DFT results

optB88-vdW//rev-vdW-DF2 gives the reaction Ru(Me-amd)(CO)* → Ru(Me-amd)* + CO* on Ru(10-11) (Me-amd: N,N'-dimethylacetamidinate) (remark: the same calculation in rev-vdW-DF2 missed its lab check; close to its periodic image, so may depend on the cell's size) an energy barrier for the surface reaction from the adsorbed initial state of 0.41 eV. HSE06 ΔSCF on r2SCAN+rVV10 geometries predicts that a surface O atom (bonded to H and Si, and to Ta of the adsorbate; level with the adsorbate-free surface's top heavy atom) beside the adsorbed product of the step O-TaCl4* + BEt3 → O-TaEtCl3* + BEt2Cl (earlier: TaCl5 binds at O-H and loses Cl as HCl) on low-cristobalite SiO2 (101) facet terminated by single silanols at 4.9/nm² (surface concentration Γ = 0.61 nm⁻²) (remark: its lab check passed, but had no case like this; the product may have lower forms) has an O 1s binding energy (referenced to the vacuum level of the adsorbate-free surface, calibrated to one measured line) of 539.09 eV and an O 1s chemical shift referenced to the substrate's own O 1s line of 1.13 eV.